Compound  Space group  Theory  Absorption cross section per unit volume of a small sphere in water from 400 to 700 nm [μm²/μm³]  Absorption cross section per unit volume of a small sphere in water from 700 to 1350 nm [μm²/μm³]
ScCuKSe3  P2_1/m  r2SCAN+rVV10  9.4  13
Ga3ZnZr2  Fmmm  r²SCAN  11  5.4
SnPd5Ca  P4/mmm  r²SCAN  18  6.0
Au5Zn6  Immm  r²SCAN  18  1.9
Sn2AuPd9  P4/mmm  r²SCAN  17  4.2
PtRuMg4La2  Amm2  r²SCAN  20  6.3
IrFe2Mn  P4/mmm  r²SCAN  8.1  2.6
Ir2MgSi2  I4/mmm  r²SCAN  17  6.5
La2AuGe3  Imm2  r²SCAN  15  6.0
La2P3  R-3m  r²SCAN  15  5.3
PaOBr2  R3m  r2SCAN+rVV10  0.73  10
ZnPt3Ba4  Pmm2  r²SCAN  17  7.3
NbAgTe2  Cm  r2SCAN+rVV10  9.5  4.1
La2SbS  P-3m1  r2SCAN+rVV10  15  14
SnAu6Ca  P-1  r²SCAN  22  3.1
AlGa2Hf  I4/mmm  r²SCAN  6.4  5.4